## tetragonal ClFRb2 in P4/mmm, No. 123
MS2 results
remark: doubtful
hole effective mass (harmonic mean over directions): 4.689 m_0

## monoclinic Al2B3N5 in C2, No. 5, ε_biax = +1.5% in the (001) plane
GGA-PBEsol results
hole effective mass (harmonic mean over directions): 0.672 m_0
strain energy per atom: 5.657 meV atom⁻¹
mean in-plane stress σ_∥ (positive = tensile): 8.263 GPa